First-principles data

Al$_{2}$Cu$_{4}$MnZn (P4/mmm), neutral $\mathrm{v_{Cu}}$, supercell size: 32 atoms
functional: PBEsol
DOS near E$_{F}$ (about ±0.4 eV): 0.395 states/eV per atom
near-E$_{F}$ spin polarization: -18.49 %
net magnetic moment of the simulation cell (spin only): 12.6 Bohr magnetons
maximum site-projected spin moment: 3.180 Bohr magnetons

LiN$_{2}$U(001) slab (I4$_{1}$/amd), t$_{film}$ = 8.3 Å
functional: HSE06
remark: doubtful
electron affinity: 1.4 eV

Ca$_{4}$NPd$_{2}$(100) slab (I4/mmm), t$_{film}$ = 9.3 Å
functional: HSE03
calculated VBM–CBM gap: 0.0 eV

MoVS3Te (P-6m2), Re substituting for Mo (next to 6 S), 1 in 6
functional: rVV10
DOS near E$_{F}$ (about ±0.4 eV): 0.471 states/eV per atom
near-E$_{F}$ spin polarization: -22.59 %
net magnetic moment of the simulation cell (spin only): 4.066 Bohr magnetons
maximum site-projected spin moment: 0.631 Bohr magnetons

CHf$_{3}$N$_{2}$Zr (R3m), $\mathrm{O_{N}}$ (next to 6 Hf), sublattice concentration 1/8
functional: PBEsol
DOS near E$_{F}$ (about ±0.4 eV): 0.460 states/eV per atom

Ag$_{7}$Au$_{2}$ (C2/m)
functional: r2SCAN
atomic volume: 17 Å³/atom

Co$_{3}$IrNi$_{2}$ (P3m1)
functional: PET-OMat-S (machine-learned potential)
atomic volume: 12 Å³/atom

ZnTiF6 (R-3)
functional: PET-MAD-S 1.6 (machine-learned potential)
E$_{form}$: -3.3 eV/atom